First-principles data

Ta5N6 (space group P63/mcm), H trapped at a vacancy of Ta, the lowest of the inequivalent Ta sites
functional: PBEsol on rescaled r2SCAN geometries
remark: not checked against measurements; the real crystal is probably full of vacancies, unlike this ideal one; a site further from the vacancy may bind it more
log10 of the vacancies per host atom needed to trap half of the H (100 °C): -8.5
log10 of the vacancies per host atom needed to trap half of the H (400 °C): -5.2
log10 of the vacancies per host atom needed to trap half of the H (800 °C): -3.7

NiSi2 (space group Fm-3m), H trapped at a vacancy of Si
functional: RPBE on rescaled r2SCAN geometries
remark: not checked against measurements
log10 of the vacancies per host atom needed to trap half of the H (100 °C): -16.4
log10 of the vacancies per host atom needed to trap half of the H (400 °C): -9.1
log10 of the vacancies per host atom needed to trap half of the H (800 °C): -5.7